{"compound": "an isolated pair of neutral Be and Cu atoms", "system": "lowest electronic state found, relative to the separate atoms", "method": "scalar-relativistic Hartree-Fock", "remark": "not checked against measurements", "interaction energy at a separation of 0.1 Å [eV]": 8265.3, "interaction energy at a separation of 0.125 Å [eV]": 5763.6, "interaction energy at a separation of 0.15 Å [eV]": 4199.4, "interaction energy at a separation of 0.2 Å [eV]": 2400.1, "interaction energy at a separation of 0.25 Å [eV]": 1469.3, "interaction energy at a separation of 0.3 Å [eV]": 954.0}
{"compound": "gaseous MnMe(CO)", "system": "name: carbonyl(methyl)manganese", "method": "B2GP-PLYP-D3(BJ)//ωB97X-D3(BJ)", "remark": "not checked against measurements; spin-contaminated", "VDE (anion) [eV]": 0.59}
{"compound": "polar tetragonal (P4mm) BaTiO₃(001) slab between the (001) faces of two short-circuited iridium electrodes", "system": "16 cation planes thick, ending in TiO2 below and BaO above, fcc Ir strained to fit the film, abrupt single-domain model, polarized toward the top interface, planes counted from the interface that the polarization points away from", "method": "r²SCAN+rVV10", "remark": "not checked against measurements", "mean Bader charge per cation in cation plane 1 [e]": 2.14, "mean Bader charge per cation in cation plane 2 [e]": 1.57, "mean Bader charge per cation in cation plane 3 [e]": 2.28, "mean Bader charge per cation in cation plane 4 [e]": 1.56, "mean Bader charge per cation in cation plane 5 [e]": 2.28, "mean Bader charge per cation in cation plane 6 [e]": 1.56}
{"compound": "amorphous InGaZnO4", "system": "O atom (bonded to 1 In, 1 Ga and 2 Zn; to 1 In, 2 Ga and 1 Zn without the defect; 3.53 Å from the defect) at interstitial H (charge -1; as a hydroxyl; nearest metals Zn at 2.4 Å, Ga at 2.5 Å, Ga at 2.5 Å, In at 2.7 Å and Zn at 3.2 Å)", "method": "HSE06 on r²SCAN geometries", "remark": "such values missed their lab check; a learned potential made the glass; metals trap two of the electrons, and in HSE06 such forms are almost never as stable as charge +1; includes a lasting rearrangement of the glass", "electric quadrupole coupling constant C_Q of the O-17 nucleus [MHz]": 4.25}
{"compound": "a shorted capacitor of wurtzite GaN (0001) between N-ended WN(0001) electrodes", "system": "8 cation planes thick, NiAs-type WN strained to fit the film, abrupt single-domain model", "method": "r²SCAN+rVV10", "remark": "not checked against measurements; an electrode reconstructed", "zero-field P_z of the mid-film structure (layered hexagonal reference) [μC cm⁻²]": 134.1, "electric flux density D at mid-thickness of the film [μC cm⁻²]": 134.3, "out-of-plane strain ε_33 at the film's midplane (reference: bulk at the same in-plane lattice) [%]": -0.2}
{"compound": "+2 charged peroxide defect (self-trapped holes) in amorphous indium gallium zinc oxide (In:Ga:Zn = 5:1:3)", "system": "on atoms within a few Å of an O site at the top of the valence band, originally bonded to Zn at 1.89 Å, In at 2.07 Å, In at 2.24 Å, In at 2.24 Å", "method": "HSE06", "remark": "a learned potential made the glass; not checked against measurements, and a related check on crystals missed; one site in one model", "(+2/0) transition level below the conduction band [eV]": 1.27, "(+2/0) transition level above the valence band [eV]": 0.65}
{"compound": "Al–Zr pair (neutral atoms, isolated)", "system": "lowest electronic state found, spin-unrestricted", "method": "scalar-relativistic r²SCAN", "net unpaired electron count at an internuclear distance of 1.1 Å": 3, "net unpaired electron count at an internuclear distance of 1.2 Å": 1, "net unpaired electron count at an internuclear distance of 1.3 Å": 1, "net unpaired electron count at an internuclear distance of 1.4 Å": 1, "net unpaired electron count at an internuclear distance of 1.5 Å": 1, "net unpaired electron count at an internuclear distance of 1.6 Å": 1}
{"compound": "diamond (C)", "system": "As-vacancy complex (As_C–V_C), charge +1, spin 1, about D3d symmetry, nucleus: As with 6 C at 2.02 Å, part of the defect, 2.02 Å from the atom with the most spin", "method": "HSE06", "remark": "the isotropic part lacks core polarization; in a test radical the isotropic part was over 25% off the all-electron value", "⁷⁵As isotropic hfcc [MHz]": -255, "⁷⁵As anisotropic hyperfine constant b (A∥ = a + 2b) [MHz]": 4.54}
{"compound": "a-GaZnO (Ga:Zn = 1:1)", "system": "H atom (of a hydroxyl; nearest O at 1.028 and 1.52 Å; its O has Ga at 1.85 Å (which has 4 O), Ga at 1.88 Å (4 O)) at interstitial H (charge +1; as a hydroxyl; nearest metals Ga at 2.4 Å, Ga at 2.5 Å, Ga at 2.5 Å, Zn at 2.6 Å and Zn at 2.7 Å)", "method": "LAK on r²SCAN geometries", "remark": "such values missed their lab check, which had only other elements; a learned potential made the glass", "C_Q(²H) [MHz]": 0.133, "quadrupolar asymmetry parameter η_Q": 0.18}
{"compound": "a-InGaO (In:Ga = 3:1)", "system": "O atom (neighbours In at 2.09 Å (which has 6 O), In at 2.12 Å (6 O), In at 2.18 Å (6 O), In at 2.31 Å (5 O)), defect-free, quenched sample 1, 1 eV broadening, energy scale calibrated to ZnO's measured peak", "method": "r²SCAN with half a core hole", "remark": "such values missed their lab check; a learned potential made the glass", "rising-edge energy at 0.25 Mb in the O K-edge absorption spectrum [eV]": 531.86, "O K-edge XAS centroid (528–548 eV) [eV]": 538.57, "energy position of peak 1 of 2 in the O K-edge X-ray absorption near-edge structure [eV]": 533.8, "O K-edge NEXAFS peak energy (2nd peak out of 2) [eV]": 538.6}
{"compound": "RhSi", "space_group": "Pnma, no. 62", "system": "diffusion of interstitial H, no tunneling, in the fastest direction, nearly isotropic", "method": "r²SCAN + harmonic transition-state theory", "remark": "not checked against measurements", "log₁₀[D(100 °C)/(m² s⁻¹)]": -12.2, "log₁₀[D(400 °C)/(m² s⁻¹)]": -9.4, "log₁₀[D(800 °C)/(m² s⁻¹)]": -8.3, "apparent activation energy of the diffusion coefficient at 400 °C [eV]": 0.44, "log10 of the diffusion pre-exponential factor D_0 (m²/s) at 400 °C": -6.1}
{"compound": "an intermediate of the gas-phase ligand exchange Ni(EtCp)2 + AlH3 → NiH(EtCp) + AlH2(EtCp)", "system": "triplet, with both the old and the new bonds", "method": "PW6B95-D3(BJ)//ωB97X-D3(BJ)", "remark": "not checked against measurements", "enthalpy at 298 K with respect to the infinitely separated reactants [kJ/mol]": -69.1}